DFT results

initially bare MgO(100), after replacing 2.8 O per nm² by S, 1.41 nm² cell by r2SCAN+rVV10 (remark: from a provisional projection) → average S–Mg ICOHP of added S bonded to 4 Mg -1.62 eV, mean ICOBI per S–Mg bond, added S with 4 Mg neighbours 0.23